Calculated properties

At the optB88-vdW//rev-vdW-DF2 level, decomposition of adsorbed Ti(HCl)NCl2 to adsorbed TiNCl2 and adsorbed HCl on N/Ti-terminated TiN(100) (remark: the same calculation in rev-vdW-DF2 missed its lab check; a bond is so stretched that an adsorbate may be little more than its pieces; freeing the products takes more than this barrier; a reactant or product has no intact minimum) shows an activation barrier relative to the adsorbed reactant of 0.05 eV.
According to r2SCAN+rVV10//rev-vdW-DF2, H transfer from adsorbed acac to the Ru(10-11) surface to form adsorbed CH3C(O)CHC(CH2)O (acac: acetylacetonate) (remark: the same calculation in rev-vdW-DF2 missed its lab check) has an activation barrier relative to the adsorbed reactant of 0.14 eV.
According to rev-vdW-DF2, formation of cyclo[CH2CH2CH2CH2CH]* and H* from cyclo[CH2CH2CH2CH2CH2]* on the Mo(110) facet (remark: this method missed its lab check) has an activation barrier relative to the adsorbed reactant of 0.61 eV and a saddle-point energy with respect to the gaseous reactant of 0.04 eV.
According to rev-vdW-DF2, AlH2(ads) → AlH(ads) + H(ads) on NiAl(110) with mixed Al/Ni termination (remark: this method missed its lab check) has an activation barrier relative to the adsorbed reactant of 0.10 eV.
According to optB88-vdW//rev-vdW-DF2, the reaction SiH3I* → SiH2I* + H* on Ni-terminated δ-Ni2Si(100) (axes b < a < c) (remark: the same calculation in rev-vdW-DF2 missed its lab check; it probably has a faster way to split) has an activation barrier relative to the adsorbed reactant of 0.01 eV and a saddle-point energy with respect to the gaseous reactant of -2.10 eV.
At the rev-vdW-DF2 level, HCO(ads) → CO(ads) + H(ads) on IrAl(110) with mixed Al/Ir termination (remark: this method missed its lab check) shows an activation barrier relative to the adsorbed reactant of 0.82 eV.
According to rev-vdW-DF2, SiN_ads → N_ads + Si_ads on CoAl(110), Al/Co-terminated (remark: this method missed its lab check) has an activation barrier relative to the adsorbed reactant of 0.75 eV.
According to r2SCAN+rVV10//rev-vdW-DF2, CNC(CH3)(O)NC* → CH3C(O)NC* + CN* on Rh(111) (remark: the same calculation in rev-vdW-DF2 missed its lab check; the slab's lower magnetic state isn't used) has an activation barrier relative to the adsorbed reactant of 0.05 eV.
According to RPBE//rev-vdW-DF2, the reaction CH2C* → CHC* + H* on Cu(111) has an activation barrier relative to the adsorbed reactant of 1.33 eV.
According to r2SCAN+rVV10//rev-vdW-DF2, the SiClOH* ⟶ SiOH* + Cl* dissociation on the mixed Ru/Si-terminated (110) facet of RuSi (CsCl type) (remark: the same calculation in rev-vdW-DF2 missed its lab check) has an activation barrier relative to the adsorbed reactant of 0.60 eV.
At the optB88-vdW//rev-vdW-DF2 level, the reaction AlH(N(CH3)2)* → Al(N(CH3)2)* + H* on Al/Sc-terminated Al3Sc(111) (remark: the same calculation in rev-vdW-DF2 missed its lab check) shows an activation barrier relative to the adsorbed reactant of 0.63 eV.
According to rev-vdW-DF2, the reaction Mo(N(CH3)2)4* → Mo(N(CH3)2)3* + N(CH3)2* on Si-terminated tetragonal MoSi2(112) (remark: this method missed its lab check; the path may rise further; the barrier may be too low, as DFT didn't follow the whole path; only an estimate, as no saddle converged) has an activation barrier relative to the adsorbed reactant of 0.43 eV and a saddle-point energy with respect to the gaseous reactant of -1.28 eV.
According to r2SCAN+rVV10//rev-vdW-DF2, the SiF2N(CH3)2* → N(CH3)2* + SiF2* reaction on silicon-terminated PtSi(011) (axes b < a < c) (remark: the same calculation in rev-vdW-DF2 missed its lab check) has an activation barrier relative to the adsorbed reactant of 0.76 eV.
According to r2SCAN+rVV10//rev-vdW-DF2, the reaction cyclo[C(CHCH3)CHCHCHCH]* → CH3CHC(CH)CHCHCH* on Si-terminated CoSi2(111) (remark: the same calculation in rev-vdW-DF2 missed its lab check) has an activation barrier relative to the adsorbed reactant of 0.85 eV and a saddle-point energy with respect to the gaseous reactant of -1.21 eV.
At the RPBE//rev-vdW-DF2 level, SiHF* → SiH* + F* on the Si/Ti-terminated C54-TiSi2(131) surface (lattice parameters a < b < c) (remark: the saddle is mainly another motion than the bond's breaking) shows an activation barrier relative to the adsorbed reactant of 0.24 eV.
At the rev-vdW-DF2 level, dissociation of adsorbed C2H5 into C2H4* and H* on Si-terminated Mo3Si(110) (remark: this method missed its lab check) shows an activation barrier relative to the adsorbed reactant of 1.15 eV.
According to r2SCAN+rVV10//rev-vdW-DF2, the elementary step SiCl2OCH(CH2N(CH3)2)(CH3)* → SiClOCH(CH2N(CH3)2)(CH3)* + Cl* on NiSi(111) with mixed Ni/Si termination (remark: the same calculation in rev-vdW-DF2 missed its lab check) has an activation barrier relative to the adsorbed reactant of 0.17 eV.
According to r2SCAN+rVV10//rev-vdW-DF2, the splitting of adsorbed HBr into bromine and hydrogen adatoms on the aluminum-terminated (110) face of gamma-phase TiAl (remark: the same calculation in rev-vdW-DF2 missed its lab check; the slab's lower magnetic state isn't used) has an activation barrier relative to the adsorbed reactant of 0.02 eV and a saddle-point energy with respect to the gaseous reactant of -0.25 eV.
At the RPBE//rev-vdW-DF2 level, the reaction MoN(PF3)2* → Mo(PF3)2* + N* on Mo/N-terminated β-Mo2N(001) shows an activation barrier relative to the adsorbed reactant of 0.64 eV.
At the rev-vdW-DF2 level, loss of one H atom from adsorbed CNH to the surface, forming CN* and H*, on Al-terminated CuAl2(001) (θ phase) (remark: this method missed its lab check; the surface itself rearranges) shows an activation barrier relative to the adsorbed reactant of 1.01 eV.
At the r2SCAN+rVV10//rev-vdW-DF2 level, the reaction TaCp(NH)(CO)* → TaCpN(CO)* + H* on N-terminated ε-TaN(10-11) (remark: the same calculation in rev-vdW-DF2 missed its lab check) shows an activation barrier relative to the adsorbed reactant of 1.27 eV.
At the optB88-vdW//rev-vdW-DF2 level, the reaction CHCHC* → CHC* + CH* on Si-terminated TaSi2(10-12) (remark: the same calculation in rev-vdW-DF2 missed its lab check; the surface itself rearranges; a much lower path may exist) shows an activation barrier relative to the adsorbed reactant of 1.94 eV.
According to rev-vdW-DF2, the surface reaction SiHN(C(CH3)(NCH(CH3)2))(CH(CH3)2)(ads) → iPr-amd(ads) + SiH(ads) on Co(0001) (iPr-amd: N,N'-diisopropylacetamidinate) (remark: this method missed its lab check) has an activation barrier relative to the adsorbed reactant of 0.35 eV.
At the optB88-vdW//rev-vdW-DF2 level, bond scission in SiCl3CH3* yielding SiCl2CH3* + Cl* on Si-terminated TiSi(210) (axes chosen so that b < c < a) (remark: the same calculation in rev-vdW-DF2 missed its lab check) shows an activation barrier relative to the adsorbed reactant of 0.35 eV and a saddle-point energy with respect to the gaseous reactant of -0.37 eV.